First-principles data

formula	case	theory	remark	orders of magnitude in uptake-rate ratio, TiN(100) over Si3N4, at 250 °C	orders of magnitude in uptake-rate ratio, TiN(100) over Si3N4, at 350 °C
bare TiN(100) compared with a-Si3N4 terminated by 4.3 NH2 and 4.3 NH groups per nm²	initial uptake of (2,4-dimethylpentadienyl)(ethylcyclopentadienyl)ruthenium after the inhibitor butanal (100 Pa; a full layer wherever it stays), gas-phase precursor at a pressure of 10 Pa	transition-state theory on optB88-vdW//r2SCAN+rVV10 (no better than guessing on published processes)	r2SCAN+rVV10 missed its lab check on sticking probabilities; first steps on ideal surfaces, not a film's selectivity; one patch of a glass that a learned potential made; the slab has a lower form; this approach missed its lab check on selectivity; uptake on Si3N4 may be too low; uptake on TiN(100) may be too low	-45.7	-39.4